DFT results

HfZr2Nb2N5 (I4mm, no. 107) (at 5 GPa) was studied in PBEsol, where its density of states within about 0.2 eV of the Fermi level equals 0.336 states/eV per atom. Sc3AlO6 (Cm, no. 8) was studied in PBE, where its hole mass (harmonic mean over directions) equals 2.551 m_e. PbIn2O4 (Ama2, no. 40) was studied in HSE06@PBE, where its computed smallest direct gap equals 3.649 eV. Within PBE, Ir5Co3Al8 (Amm2, no. 38) (+2% biaxial strain in the (100) plane, other dimensions held) is found to have a density of states within about 0.4 eV of the Fermi level of 0.323 states/eV per atom. molybdenum (+2.4% biaxial strain in the (001) plane) was studied in MEAM (force field), where its energy relative to the unstrained cell equals 27.35 meV/atom and its mean in-plane stress, positive in tension equals 11.11 GPa. Within PBEsol, TiTaW (Imma, no. 74) (-3.6% uniaxial strain along [001], other dimensions held) is found to have a mean distance to the nearest neighbour of 2.690 Å, a shortest distance from Ta to its first shell of neighbours of 2.955 Å and a longest distance from Ta to its first shell of neighbours of 3.173 Å. Within WC, L11 NiCu (-2% biaxial strain in the (0001) plane) (remark: doubtful) is found to have a density of states within about 0.2 eV of the Fermi level of 0.787 states/eV per atom. Within PBE, SiCO4 (P21, no. 4) (+0.8% biaxial strain in the (010) plane) is found to have an energy relative to the unstrained cell of 0.599 meV/atom and a mean in-plane stress, positive in tension of 1.323 GPa.